Computed values

GeSi2C2Sn (P3m1, no. 156) by PBEsol => volume 15.4 Å³ per atom
ZrHf (P-6m2, no. 187), -4.5% (0001) biaxial strain, out-of-plane dimension fixed by PBEsol => calculated band gap 0.00 eV
CrTiNa2O6 (P4/mmm, no. 123) by WC => volume 10.6 Å³ per atom
SrZrO3 (strontium zirconium trioxide) (Pnma, no. 62), under uniaxial strain of -3% in the [010] direction by r2SCAN => calculated band gap 4.27 eV